Simulation summary

r2SCAN meta-GGA run on Mg2NiCr3S8 (space group #166), at 600 K (remark: metallic, and in good metals electrons carry most of the heat; the lattice part leaves out scattering by electrons, so may be too high) finished: lattice thermal conductivity within one 100 nm grain (a) = 2.6 W/(m K), lattice thermal conductivity within one 100 nm grain (b) = 2.6 W/(m K), lattice thermal conductivity within one 100 nm grain (c) = 1.8 W/(m K)
r2SCAN meta-GGA run on Na2PtO2 (space group #71), at 600 K finished: lattice thermal conductivity within one 100 nm grain (a) = 15 W/(m K), lattice thermal conductivity within one 100 nm grain (b) = 3.8 W/(m K), lattice thermal conductivity within one 100 nm grain (c) = 2.4 W/(m K)
r²SCAN+U run on MgNi2IrO6 (space group #146), at 600 K finished: lattice thermal conductivity within one 100 nm grain (a) = 3.6 W/(m K), lattice thermal conductivity within one 100 nm grain (b) = 3.6 W/(m K), lattice thermal conductivity within one 100 nm grain (c) = 3.5 W/(m K)
r2SCAN meta-GGA run on Li4Sr3Ge2N6 (space group #12), at 300 K finished: lattice thermal conductivity within one 100 nm grain (a) = 2.2 W/(m K), lattice thermal conductivity within one 100 nm grain (b) = 1.7 W/(m K), lattice thermal conductivity within one 100 nm grain (c) = 2.1 W/(m K)
r2SCAN meta-GGA run on ZnTiNb2O8 (space group #3), at 300 K finished: lattice thermal conductivity within one 100 nm grain (a) = 2.8 W/(m K), lattice thermal conductivity within one 100 nm grain (b) = 1.6 W/(m K), lattice thermal conductivity within one 100 nm grain (c) = 3.8 W/(m K)
r2SCAN meta-GGA run on Cs2ZrO3 (cesium metazirconate) (space group #63), at 300 K finished: lattice thermal conductivity within one 100 nm grain (a) = 0.66 W/(m K), lattice thermal conductivity within one 100 nm grain (b) = 0.90 W/(m K), lattice thermal conductivity within one 100 nm grain (c) = 3.1 W/(m K)
r2SCAN meta-GGA run on MnAl2Se2S2 (space group #5), at 300 K finished: lattice thermal conductivity within one 100 nm grain (a) = 3.5 W/(m K), lattice thermal conductivity within one 100 nm grain (b) = 4.3 W/(m K), lattice thermal conductivity within one 100 nm grain (c) = 3.6 W/(m K)
r²SCAN+rVV10 run on Nd2Te3 (space group Pnma), at 300 K finished: lattice thermal conductivity within one 100 nm grain (a) = 1.4 W/(m K), lattice thermal conductivity within one 100 nm grain (b) = 2.0 W/(m K), lattice thermal conductivity within one 100 nm grain (c) = 1.1 W/(m K)